DFT results

HSE run on Pt₄Hf (I4/m) finished: average DOS within approximately ±0.2 eV of the Fermi level = 0.696 states/eV per atom
GGA-PBEsol run on Ga₄NiMn₃Lu₂ (C222) (remark: not the ground state) finished: average DOS within approximately ±0.2 eV of the Fermi level = 0.725 states/eV per atom, spin polarization around the Fermi energy = -34.51 %, maximum local spin moment = 2.596 Bohr magnetons
HSE run on Ga₆HfSc (P4/mmm) (remark: doubtful) finished: average DOS within approximately ±0.2 eV of the Fermi level = 0.176 states/eV per atom
HSE run on In₃PTe₂ (I4/mmm) finished: average DOS within approximately ±0.2 eV of the Fermi level = 0.280 states/eV per atom
r²SCAN run on Bi₄YLa₃ (Cmmm), strained +2.25% in shear between [100] and [001] finished: average DOS within approximately ±0.2 eV of the Fermi level = 0.088 states/eV per atom, strain energy per atom = 3.064 meV per atom, shear stress component = 1.225 GPa
LDA run on Ti₄P₅ (I4/m) finished: average DOS within approximately ±0.2 eV of the Fermi level = 0.410 states/eV per atom
GGA-PBEsol run on In₂Rh (Fm3̄m) finished: average DOS within approximately ±0.2 eV of the Fermi level = 0.514 states/eV per atom, avg. Fermi velocity vF = 8.492 10⁵ m/s, shear modulus (VRH average) = 31.54 GPa, Young's modulus E in the Hill approximation = 86.26 GPa, elastic stiffness constant C11 = 150.0 GPa, elastic stiffness constant C12 = 87.55 GPa
HSE run on MgLaZn2Cd (I-4m2), on the lattice of MgLaZn2In finished: average DOS within approximately ±0.2 eV of the Fermi level = 0.733 states/eV per atom
WC run on Cu₃V (Pm3̄m) finished: average DOS within approximately ±0.2 eV of the Fermi level = 0.668 states/eV per atom, avg. Fermi velocity vF = 3.546 10⁵ m/s, spin polarization around the Fermi energy = -11.35 %, maximum local spin moment = 2.047 Bohr magnetons
rSCAN run on IrYPO (P4/nmm) finished: average DOS within approximately ±0.2 eV of the Fermi level = 0.217 states/eV per atom
HSE run on In₂Pd₃S₂ (R3̄m) finished: average DOS within approximately ±0.2 eV of the Fermi level = 0.286 states/eV per atom
GGA-PBEsol run on Mo2Ge (I4/mmm) finished: average DOS within approximately ±0.2 eV of the Fermi level = 0.642 states/eV per atom, avg. Fermi velocity vF = 4.512 10⁵ m/s, Drude plasma energy ħω_p averaged over directions = 5.353 eV, bare in-plane plasma frequency ωp,ab = 5.322 eV, c-axis unscreened plasma energy = 5.415 eV, ρ × λ (directional average) = 9.467 10⁻¹⁶ Ω m²
r2SCAN+D3(BJ) run on Sc₃Se₂S₂ (C2/m) finished: average DOS within approximately ±0.2 eV of the Fermi level = 0.283 states/eV per atom
HISS run on Zn5SnSi (P4/mmm), on the lattice of Pd5SnSi finished: average DOS within approximately ±0.2 eV of the Fermi level = 0.241 states/eV per atom
GGA-PBEsol run on YMn2Zn (R3m) finished: average DOS within approximately ±0.2 eV of the Fermi level = 0.816 states/eV per atom, avg. Fermi velocity vF = 2.462 10⁵ m/s
r²SCAN run on InAg₂PdCo (P3m1), biaxial ε∥ = +0.8%, (0001) plane finished: average DOS within approximately ±0.2 eV of the Fermi level = 0.496 states/eV per atom, spin polarization around the Fermi energy = -25.81 %, maximum local spin moment = 2.097 Bohr magnetons, strain energy per atom = 1.154 meV per atom, ⟨σ∥⟩ (tension positive) = 1.256 GPa
MS-PBEl run on Ir₃CoTi₂ (R3̄m) finished: average DOS within approximately ±0.2 eV of the Fermi level = 1.244 states/eV per atom
r²SCAN run on AuY₂O₂ (I4/mmm) finished: average DOS within approximately ±0.2 eV of the Fermi level = 0.175 states/eV per atom, Drude plasma energy ħω_p averaged over directions = 4.188 eV, bare in-plane plasma frequency ωp,ab = 5.118 eV, c-axis unscreened plasma energy = 0.474 eV, ρ × λ (directional average) = 23.34 10⁻¹⁶ Ω m², in-plane ρ0 × λ (⊥ c) = 15.62 10⁻¹⁶ Ω m²
HSE run on AuIrHf₄ (P4/mmm), uniaxial [001] strain of +1% finished: average DOS within approximately ±0.2 eV of the Fermi level = 0.340 states/eV per atom, strain energy per atom = 0.431 meV per atom, σ_uniaxial (tensile > 0) = 1.052 GPa
r2SCAN+D3(BJ) run on NbZrSe₂Te₂ (P2/m) finished: average DOS within approximately ±0.2 eV of the Fermi level = 0.497 states/eV per atom
SG4 run on ZnCuMg₂O₄ (Pmm2) finished: average DOS within approximately ±0.2 eV of the Fermi level = 0.103 states/eV per atom
TM run on ZnPd₄La (Cmmm), biaxial ε∥ = -3%, (100) plane finished: average DOS within approximately ±0.2 eV of the Fermi level = 0.372 states/eV per atom, strain energy per atom = 25.63 meV per atom, ⟨σ∥⟩ (tension positive) = -7.501 GPa
LDA run on MoHfSe₂Te₂ (P3m1) finished: average DOS within approximately ±0.2 eV of the Fermi level = 0.337 states/eV per atom
GGA-PBEsol run on HgHfTe₂ (P3m1) finished: average DOS within approximately ±0.2 eV of the Fermi level = 0.234 states/eV per atom, avg. Fermi velocity vF = 5.218 10⁵ m/s, elastic stiffness constant C11 = 48.36 GPa, elastic stiffness constant C12 = 9.82 GPa, elastic stiffness constant C13 = 6.19 GPa, elastic stiffness constant C33 = 25.22 GPa
GGA-PBEsol run on PtLaAg (P4/nmm) finished: average DOS within approximately ±0.2 eV of the Fermi level = 0.433 states/eV per atom, shear modulus (VRH average) = 37.82 GPa, Young's modulus E in the Hill approximation = 100.7 GPa, elastic stiffness constant C11 = 141.7 GPa, elastic stiffness constant C12 = 92.07 GPa, elastic stiffness constant C13 = 70.71 GPa
HSE run on ordered Zr₄Al₀.₅Ga₀.₅ (P4/m) finished: average DOS within approximately ±0.2 eV of the Fermi level = 0.982 states/eV per atom, shear modulus (VRH average) = 43.96 GPa, Young's modulus E in the Hill approximation = 114.3 GPa, elastic stiffness constant C11 = 146.3 GPa, elastic stiffness constant C12 = 71.18 GPa, elastic stiffness constant C13 = 74.47 GPa
GGA-PBEsol run on SrMgAg2In2 (P-3m1), +1.5% shear strain between [1-100] and [0001] finished: average DOS within approximately ±0.2 eV of the Fermi level = 0.428 states/eV per atom, strain energy per atom = 0.285 meV per atom, shear stress component = 0.260 GPa
BEEF-vdW run on PtHfSe₂Te₂ (Pm) finished: average DOS within approximately ±0.2 eV of the Fermi level = 0.184 states/eV per atom
WC run on antiperovskite InSc₃N, uniaxial [111] strain of -3% finished: average DOS within approximately ±0.2 eV of the Fermi level = 0.466 states/eV per atom
revTPSS run on NiAs-type PtSn (P63/mmc), +1.6% biaxial strain in the (11-20) plane, other dimensions held finished: average DOS within approximately ±0.2 eV of the Fermi level = 0.381 states/eV per atom, avg. Fermi velocity vF = 9.528 10⁵ m/s, strain energy per atom = 9.440 meV per atom, ⟨σ∥⟩ (tension positive) = 4.997 GPa
rSCAN run on MoTa₂Ti (Fm3̄m) finished: average DOS within approximately ±0.2 eV of the Fermi level = 1.443 states/eV per atom, avg. Fermi velocity vF = 4.511 10⁵ m/s
BEEF-vdW run on ordered Sn₀.₄Si₀.₁Ge₀.₅ (R3m), under 2 GPa pressure finished: average DOS within approximately ±0.2 eV of the Fermi level = 0.099 states/eV per atom